crystal; system; theory; remark; Fermi-level-independent charge state within the band gap of Ge [e]
oxygen vacancy near the interface of germanium (001) with SiO2; 2.8 Å from interface 2 in a-SiO2, coordinated by 2 Si; TASK; "one site in one model; shallow levels aren't counted"; 0.00
H interstitial close to the Ge(001)/HfO2 interface; 3.9 Å from interface 1 into the Ge, upper Ge(001)–HfO2 interface, q = +1: bonded to 1 Ge, q = -1: bonded to 1 Ge; DFT (r2SCAN); "one site in one model; shallow levels aren't counted; includes a wider rearrangement of the stack; its depth differs with its charge"; 1